{"formula": "Ga2O3 in the amorphous state", "case": "Ga atom (neighbours O at 1.84, 1.85, 1.86 and 1.95 Å; nearest metal Ga at 2.95 Å; 2.09 Å from the defect) at an O vacancy (charge +1; the missing O was bonded to 4 Ga; nearest metals Ga at 1.7 Å, Ga at 2.1 Å, Ga at 2.2 Å, Ga at 2.3 Å and Ga at 3.3 Å)", "xc": "LAK on r2SCAN geometries", "remark": "not checked against measurements; a learned potential made the glass; the isotropic part lacks core polarization; this form is never the stable one in HSE06", "isotropic hyperfine parameter for ⁶⁹Ga [MHz]": 91.0, "⁶⁹Ga hyperfine tensor eigenvalue closest to zero [MHz]": 78.0, "⁶⁹Ga hyperfine principal value (intermediate in magnitude) [MHz]": 79.0, "largest-magnitude principal value of the ⁶⁹Ga hyperfine tensor [MHz]": 115}
{"formula": "amorphous Ga-Zn mixed oxide with a molar Ga-to-Zn ratio of 1:5", "case": "Ga atom (neighbours O at 1.84, 1.84 and 1.85 Å; H at 1.73 Å; nearest metal Zn at 2.78 Å; 1.73 Å from the defect) at an O vacancy holding one H (charge 0; as H on metal; the missing O was bonded to 2 Ga and 1 Zn; nearest metals Ga at 1.9 Å, Ga at 2.0 Å, Ga at 2.5 Å, Zn at 2.5 Å and Zn at 3.1 Å)", "xc": "r2SCAN", "remark": "not checked against measurements; a learned potential made the glass; this method's Ga and In couplings were 30 to 70% too small in two measured radicals; the isotropic part lacks core polarization; this form is never the stable one in HSE06", "isotropic hyperfine parameter for ⁶⁹Ga [MHz]": 38.6, "⁶⁹Ga hyperfine tensor eigenvalue closest to zero [MHz]": 35.3, "⁶⁹Ga hyperfine principal value (intermediate in magnitude) [MHz]": 36.0, "largest-magnitude principal value of the ⁶⁹Ga hyperfine tensor [MHz]": 44.5}
{"formula": "amorphous In-Ga-Zn-O (In:Ga:Zn = 1:3:2)", "case": "Ga atom (neighbours O at 1.80, 1.90 and 1.92 Å; nearest metal In at 3.03 Å; 2.33 Å from the defect) with the most spin in its sphere at an O vacancy holding one H (charge 0; as H on metal; the missing O was bonded to 1 In and 3 Ga; nearest metals Ga at 1.7 Å, In at 2.2 Å, Ga at 2.3 Å, Ga at 2.4 Å and Ga at 3.0 Å)", "xc": "r2SCAN", "remark": "not checked against measurements; a learned potential made the glass; this method's Ga and In couplings were 30 to 70% too small in two measured radicals; the isotropic part lacks core polarization; this form is never the stable one in HSE06", "isotropic hyperfine parameter for ⁶⁹Ga [MHz]": 1555, "⁶⁹Ga hyperfine tensor eigenvalue closest to zero [MHz]": 1490, "⁶⁹Ga hyperfine principal value (intermediate in magnitude) [MHz]": 1491, "largest-magnitude principal value of the ⁶⁹Ga hyperfine tensor [MHz]": 1682}
{"formula": "a-InGaZnO4 (low density, 4.75 g/cc)", "case": "Ga atom (neighbours O at 1.80, 1.81 and 1.91 Å; nearest metal Ga at 2.97 Å; 1.84 Å from the defect) with the most spin in its sphere at an O vacancy (charge +1; the missing O was bonded to 1 In and 2 Ga; nearest metals In at 1.7 Å, Ga at 1.8 Å, Ga at 2.3 Å, Ga at 3.2 Å and Ga at 3.6 Å)", "xc": "r2SCAN", "remark": "not checked against measurements; a learned potential made the glass; this method's Ga and In couplings were 30 to 70% too small in two measured radicals; the isotropic part lacks core polarization; this form is never the stable one in HSE06", "isotropic hyperfine parameter for ⁶⁹Ga [MHz]": 1186, "⁶⁹Ga hyperfine tensor eigenvalue closest to zero [MHz]": 1131, "⁶⁹Ga hyperfine principal value (intermediate in magnitude) [MHz]": 1134, "largest-magnitude principal value of the ⁶⁹Ga hyperfine tensor [MHz]": 1294}
{"formula": "amorphous In-Ga-Zn-O (In:Ga:Zn = 1:4:1)", "case": "Ga atom (neighbours O at 1.86, 1.88 and 1.89 Å; nearest metal Zn at 2.90 Å; 4.66 Å from the defect) with the most spin in its sphere at an O vacancy holding one H (charge 0; as H on metal; the missing O was bonded to 1 In and 3 Ga; nearest metals Ga at 1.8 Å, Ga at 2.0 Å, Ga at 2.4 Å, In at 2.5 Å and Ga at 3.3 Å)", "xc": "HSE06 on r2SCAN geometries", "remark": "not checked against measurements; a learned potential made the glass; this method's Ga and In couplings were 30 to 70% too small in two measured radicals; the isotropic part lacks core polarization; this form is never the stable one in HSE06", "isotropic hyperfine parameter for ⁶⁹Ga [MHz]": 2433, "⁶⁹Ga hyperfine tensor eigenvalue closest to zero [MHz]": 2356, "⁶⁹Ga hyperfine principal value (intermediate in magnitude) [MHz]": 2358, "largest-magnitude principal value of the ⁶⁹Ga hyperfine tensor [MHz]": 2585}
{"formula": "amorphous Ga-Zn mixed oxide with a molar Ga-to-Zn ratio of 1:1", "case": "Ga atom (neighbours O at 1.87, 1.91, 1.93, 2.06 and 2.11 Å; nearest metal Zn at 2.91 Å; 2.4 Å from the defect) at an O vacancy holding one H (charge 0; as H on metal; the missing O was bonded to 2 Ga and 2 Zn; nearest metals Zn at 1.9 Å, Zn at 2.0 Å, Ga at 2.4 Å, Ga at 2.4 Å and Zn at 3.1 Å)", "xc": "LAK on r2SCAN geometries", "remark": "not checked against measurements; a learned potential made the glass; the isotropic part lacks core polarization; this form is never the stable one in HSE06", "isotropic hyperfine parameter for ⁶⁹Ga [MHz]": 58.1, "⁶⁹Ga hyperfine tensor eigenvalue closest to zero [MHz]": 52.9, "⁶⁹Ga hyperfine principal value (intermediate in magnitude) [MHz]": 53.9, "largest-magnitude principal value of the ⁶⁹Ga hyperfine tensor [MHz]": 67.5}
{"formula": "amorphous In-Ga-Zn-O (In:Ga:Zn = 2:3:1)", "case": "Ga atom (neighbours O at 1.88, 1.89 and 1.90 Å; nearest metal Ga at 3.02 Å; 2.08 Å from the defect) with the most spin in its sphere at an O vacancy holding two H (charge +1; as H2; the missing O was bonded to 1 In, 2 Ga and 1 Zn; nearest metals Ga at 2.1 Å, Ga at 2.3 Å, In at 2.4 Å, Zn at 2.8 Å and Ga at 3.4 Å)", "xc": "r2SCAN", "remark": "not checked against measurements; a learned potential made the glass; this method's Ga and In couplings were 30 to 70% too small in two measured radicals; the isotropic part lacks core polarization; this form is never the stable one in HSE06", "isotropic hyperfine parameter for ⁶⁹Ga [MHz]": 2420, "⁶⁹Ga hyperfine tensor eigenvalue closest to zero [MHz]": 2353, "⁶⁹Ga hyperfine principal value (intermediate in magnitude) [MHz]": 2354, "largest-magnitude principal value of the ⁶⁹Ga hyperfine tensor [MHz]": 2553}
{"formula": "amorphous In-Ga mixed oxide with a molar In-to-Ga ratio of 1:1", "case": "Ga atom (neighbours O at 1.82, 1.85, 1.86 and 1.87 Å; nearest metal Ga at 3.05 Å; 4.58 Å from the defect) at an O vacancy (charge +1; the missing O was bonded to 3 Ga; nearest metals Ga at 1.8 Å, Ga at 2.0 Å, Ga at 2.5 Å, In at 3.4 Å and Ga at 3.9 Å)", "xc": "r2SCAN", "remark": "not checked against measurements; a learned potential made the glass; it may ionize in a larger cell; this method's Ga and In couplings were 30 to 70% too small in two measured radicals; the isotropic part lacks core polarization; this form is never the stable one in HSE06", "isotropic hyperfine parameter for ⁶⁹Ga [MHz]": 130, "⁶⁹Ga hyperfine tensor eigenvalue closest to zero [MHz]": 127, "⁶⁹Ga hyperfine principal value (intermediate in magnitude) [MHz]": 127, "largest-magnitude principal value of the ⁶⁹Ga hyperfine tensor [MHz]": 137}
{"formula": "amorphous In-Ga mixed oxide with a molar In-to-Ga ratio of 1:5", "case": "metal with the most spin at an O vacancy (charge +1)", "xc": "r2SCAN", "remark": "not checked against measurements; a learned potential made the glass; this method's Ga and In couplings were 30 to 70% too small in two measured radicals; the isotropic part lacks core polarization; such forms are almost never the stable ones; some sites may ionize in a larger cell; some sites aren't minima in HSE06", "isotropic ⁶⁹Ga hyperfine coupling (mean over 21 sites where that is Ga) [MHz]": 2085, "isotropic ⁶⁹Ga hyperfine coupling (lowest of 21 sites where that is Ga) [MHz]": 1089, "isotropic ⁶⁹Ga hyperfine coupling (highest of 21 sites where that is Ga) [MHz]": 3987, "scatter (1σ) of the isotropic ⁶⁹Ga hyperfine coupling (over 21 sites where that is Ga) [MHz]": 805, "isotropic ⁶⁹Ga hyperfine coupling (mean over the 18 sites where it's bonded to 3 O) [MHz]": 2158, "isotropic ⁶⁹Ga hyperfine coupling (mean over the 3 sites where it's bonded to 4 O) [MHz]": 1645}
{"formula": "amorphous Ga-Zn oxide (Ga:Zn = 5:1)", "case": "Ga atom (neighbours O at 1.80, 1.83 and 1.84 Å; nearest metal Ga at 2.51 Å; 4.83 Å from the defect) with the most spin in its sphere at an O vacancy holding one H (charge 0; as H on metal; the missing O was bonded to 3 Ga; nearest metals Ga at 1.7 Å, Ga at 1.8 Å, Ga at 2.4 Å, Ga at 3.4 Å and Ga at 3.7 Å)", "xc": "HSE06 on r2SCAN geometries", "remark": "not checked against measurements; a learned potential made the glass; this method's Ga and In couplings were 30 to 70% too small in two measured radicals; the isotropic part lacks core polarization; this form is never the stable one in HSE06", "isotropic hyperfine parameter for ⁶⁹Ga [MHz]": 1170, "⁶⁹Ga hyperfine tensor eigenvalue closest to zero [MHz]": 1088, "⁶⁹Ga hyperfine principal value (intermediate in magnitude) [MHz]": 1089, "largest-magnitude principal value of the ⁶⁹Ga hyperfine tensor [MHz]": 1332}
{"formula": "amorphous Ga-Zn oxide (Ga:Zn = 1:2)", "case": "Ga atom (neighbours O at 1.84, 1.85 and 1.89 Å; nearest metal Zn at 2.61 Å; 1.78 Å from the defect) with the most spin in its sphere at an O vacancy (charge +1; the missing O was bonded to 1 Ga and 2 Zn; nearest metals Zn at 1.6 Å, Ga at 1.8 Å, Zn at 2.4 Å, Ga at 3.2 Å and Zn at 3.4 Å)", "xc": "LAK on r2SCAN geometries", "remark": "not checked against measurements; a learned potential made the glass; the isotropic part lacks core polarization; this form is never the stable one in HSE06", "isotropic hyperfine parameter for ⁶⁹Ga [MHz]": 1376, "⁶⁹Ga hyperfine tensor eigenvalue closest to zero [MHz]": 1306, "⁶⁹Ga hyperfine principal value (intermediate in magnitude) [MHz]": 1311, "largest-magnitude principal value of the ⁶⁹Ga hyperfine tensor [MHz]": 1510}
{"formula": "amorphous Ga-Zn mixed oxide with a molar Ga-to-Zn ratio of 2:1", "case": "Ga atom (neighbours O at 1.83, 1.83, 1.84 and 1.88 Å; nearest metal Zn at 2.84 Å; 1.45 Å from the defect) at an O vacancy (charge +1; the missing O was bonded to 3 Ga; nearest metals Ga at 1.5 Å, Ga at 2.2 Å, Ga at 2.6 Å, Zn at 3.3 Å and Ga at 3.3 Å)", "xc": "r2SCAN", "remark": "not checked against measurements; a learned potential made the glass; this method's Ga and In couplings were 30 to 70% too small in two measured radicals; the isotropic part lacks core polarization; this form is never the stable one in HSE06", "isotropic hyperfine parameter for ⁶⁹Ga [MHz]": 49.3, "⁶⁹Ga hyperfine tensor eigenvalue closest to zero [MHz]": 44.9, "⁶⁹Ga hyperfine principal value (intermediate in magnitude) [MHz]": 45.6, "largest-magnitude principal value of the ⁶⁹Ga hyperfine tensor [MHz]": 57.4}